Computed values

Formula  Case  Functional  Remark  Ir 4f7/2 core-level binding energy relative to E_F (calibrated against one experimental peak) [eV]  Ir 4f7/2 relative binding energy (substrate line set to zero) [eV]  Ir 4f7/2 CLS in the initial-state approximation, relative to the substrate peak [eV]  Final-state (screening) contribution to the Ir 4f7/2 binding energy shift from the substrate line [eV]
clean (111) surface of iridium  surface Ir atom (bonded to 9 Ir, and to C and Mo of the adsorbate; 0.2 Å above the adsorbate-free surface's top heavy atom; one of 2 alike) beside intact adsorbed Mo(CO)6, adsorption density 0.98 nm⁻²  r²SCAN ΔSCF on r²SCAN+rVV10 geometries  its lab check passed, but had no case like this; at best metastable, as a reacted form is lower  60.81  0.00  -0.21  0.21